Within optB86b-vdW on r²SCAN geometries, rhodium hopping between interstitial positions in hexagonal ZrB2 (space group P6/mmm) (remark: not checked against measurements) is found to have an in-plane migration barrier, (001) plane of 2.84 eV, a migration energy for three-dimensional diffusion of 3.15 eV, an E_int − E_min, with E_int for the true interstitial and E_min for the lowest-energy form, on a host site of 2.37 eV and an activation energy for migration as a true interstitial, with no stop on a host atom's site of 0.47 eV.